First-principles data

[LDA] Pt4LaSi (space group Cmmm), on the lattice of LaNi4Si: electronic density of states near the Fermi level (within about 0.2 eV) = 0.414 states/eV per atom
[HSE06+D3] alpha-CF4 (space group C2/c): minimum first-shell distance around F = 1.325 Å, maximum distance from F to its first-shell neighbors = 1.326 Å
[PBEsol] chalcopyrite silver indium disulfide (space group I-42d), -1.5% uniaxial strain along [110], other dimensions held: calculated direct band gap = 0.273 eV; vs lab value: unstrained AgInS2 (chalcopyrite, I-42d): band gap 1.87 eV (direct)
[PET-MAD-S 1.6 (machine-learned potential)] PtNi2Ti (space group P4/mmm), +3% biaxial strain in the (001) plane: cell volume per atom = 13.1 A^3/atom